formula; system; functional; remark; BE(Mo 3d5/2) relative to the Fermi edge with single-line experimental calibration [eV]; Mo 3d5/2 binding energy shift relative to the substrate peak [eV]
clean Mo(110) surface; "surface Mo atom (bonded to H and 10 Mo; level with the adsorbate-free surface's top heavy atom; one of 2 alike) beside reacted SiH3Cl (split into SiH2 (on Mo), H (on Mo) and Cl (on Mo)), adsorbate coverage of 0.89 per nm²"; RPBE ΔSCF on r²SCAN+rVV10 geometries; "its lab check passed, but had no case like this; other products may be lower"; 227.73; -0.16